At the r2SCAN level, orthorhombic RuNiNb2 (Pmma) (superlattice with a 4 + 4 repeat) shows an average distance from Ni to its 14 nearest neighbors of 2.850 Å.